the reaction CCCC* → CCC* + C* on Si-terminated tetragonal WSi2(112); rev-vdW-DF2 (remark: the surface itself rearranges); magnitude of the imaginary vibrational wavenumber at the saddle point, slab kept rigid: 244 cm⁻¹